First-principles data

When the (0001) Zr5Al3C surface in P6_3/mcm is calculated with r2SCAN, the work function φ is 3.5 eV.
When the (120) Hf4In5Al surface in P4/m is calculated with r2SCAN, the work function φ is 4.1 eV.